Simulation summary

Within LAK, rhombohedral Sb1 Te3 (space group R3m) is found to have a computed band gap of 0.00 eV.